First-principles data

Crystal  Symmetry  Method  m_h* (∥ b) [m0]  Hole mass m_h at 16 degrees from [101] [m0]  Hole mass m_h at 5 degrees from [10−1] [m0]
BKO8P2Sr  Cc, monoclinic  r2SCAN  18  19  45